Simulation summary

Ag3AuBa3 [C2/m, No. 12], (001) surface plane, 15.9 Å slab / optB88-vdW / density of states N(E) averaged over approximately EF ± 0.2 eV: 0.553 states/eV per atom
Ge2Ni3Sr [P63/mmc, No. 194], (10-10) surface plane, 6.9 Å slab / HISS / density of states N(E) averaged over approximately EF ± 0.2 eV: 0.491 states/eV per atom
Al5BaPd2 [Immm, No. 71], (010) surface plane, 11.0 Å slab / PBEsol / density of states N(E) averaged over approximately EF ± 0.2 eV: 0.519 states/eV per atom
IrRu3 [Pmmn, No. 59], (100) surface plane, 4.3 Å slab / LDA / density of states N(E) averaged over approximately EF ± 0.2 eV: 1.500 states/eV per atom
ScHf2Si2 [P4/mbm], (100) surface, 10.5 Å film / r2SCAN+SOC / density of states N(E) averaged over approximately EF ± 0.2 eV: 0.922 states/eV per atom
P4Pd2Sr [I4/mmm, No. 139] / HSE06 / density of states N(E) averaged over approximately EF ± 0.2 eV: 0.076 states/eV per atom
Ag8Al [I4/mmm, No. 139], (001) surface plane, 6.1 Å slab / r2SCAN+SOC (remark: doubtful: the k-mesh, or the interpolation on it, may be too coarse) / density of states N(E) averaged over approximately EF ± 0.2 eV: 0.290 states/eV per atom
Co2Fe [C2/m, No. 12], (001) surface plane, 15.8 Å slab / HISS / density of states N(E) averaged over approximately EF ± 0.2 eV: 0.222 states/eV per atom / spin polarization P close to the Fermi level: -1.15 % / largest local spin magnetic moment μ_spin: 3.246 μB
CaIn2LaPt4 [P-6m2, No. 187], (11-20) surface plane, 11.5 Å slab / r2SCAN+SOC / density of states N(E) averaged over approximately EF ± 0.2 eV: 0.406 states/eV per atom
Mg2LaAs2, (10-11) film, about 10 Å thick (on the ordered crystal's own axes), with Bi for the outermost As / HISS / density of states N(E) averaged over approximately EF ± 0.2 eV: 0.474 states/eV per atom
B1 neptunium monoselenide, (110) surface plane, 10.1 Å slab / LDA+SOC / density of states N(E) averaged over approximately EF ± 0.2 eV: 3.218 states/eV per atom / largest local spin magnetic moment μ_spin: 3.589 μB / maximum absolute m_orb over all atomic sites: 3.887 μB
Nb6Mo [C2/m], (100) surface, 10.2 Å film / SOGGA / density of states N(E) averaged over approximately EF ± 0.2 eV: 1.263 states/eV per atom
Ag3CoCu2 [P3m1, No. 156] / r2SCAN / density of states N(E) averaged over approximately EF ± 0.2 eV: 0.410 states/eV per atom / spin polarization P close to the Fermi level: -35.49 % / largest local spin magnetic moment μ_spin: 2.084 μB
CoGe4Ir [P4/mmm, No. 123], (101) surface plane, 13.3 Å slab / OFR2 / density of states N(E) averaged over approximately EF ± 0.2 eV: 0.474 states/eV per atom
Co3Si [I4/mmm, No. 139], (100) surface plane, 5.3 Å slab / BLYP / density of states N(E) averaged over approximately EF ± 0.2 eV: 1.377 states/eV per atom / spin polarization P close to the Fermi level: -66.35 % / largest local spin magnetic moment μ_spin: 1.679 μB
AgCu2Al4 [R-3m], (10-11) surface, 12.0 Å film / LDA / density of states N(E) averaged over approximately EF ± 0.2 eV: 0.361 states/eV per atom
Ga4Ir2Sc3, (001) thin film, ~14 Å thick, indexed on the ordered crystal's axes, outermost Ga replaced by Zn / rev-vdW-DF2 / density of states N(E) averaged over approximately EF ± 0.2 eV: 0.662 states/eV per atom
BaGa [P63/mmc, No. 194], (11-20) surface plane, 14.0 Å slab / r2SCAN (remark: doubtful) / density of states N(E) averaged over approximately EF ± 0.2 eV: 1.074 states/eV per atom
N5ScZr4, (110) thin film, ~10 Å thick ({210} of the parent cubic lattice), outermost N replaced by P / rev-vdW-DF2 / density of states N(E) averaged over approximately EF ± 0.2 eV: 0.359 states/eV per atom
YRh2B2C [I4/mmm], (100) surface, 9.4 Å film / PBEsol / density of states N(E) averaged over approximately EF ± 0.2 eV: 0.312 states/eV per atom
NiV2Se4 [C2/m] / r2SCAN / density of states N(E) averaged over approximately EF ± 0.2 eV: 0.677 states/eV per atom
SrIrBN [P4/nmm], (100) surface, 9.4 Å film / HSE12 / density of states N(E) averaged over approximately EF ± 0.2 eV: 0.211 states/eV per atom
Nb2Te6Zr [C2/m, No. 12] / optB86b-vdW / density of states N(E) averaged over approximately EF ± 0.2 eV: 0.547 states/eV per atom
CaIn2Pd4 [P42/mnm, No. 136], (100) surface plane, 7.8 Å slab / optB88-vdW (remark: doubtful) / density of states N(E) averaged over approximately EF ± 0.2 eV: 0.493 states/eV per atom